Calculated properties

At the optPBE-vdW level, monoclinic C$_{16}$H$_6$F$_4$N$_2$O$_2$ in P2$_1$/c, monoclinic (at 2 GPa) (remark: doubtful) shows a harmonic average of the effective mass of holes over crystal directions of 4.098 mₑ.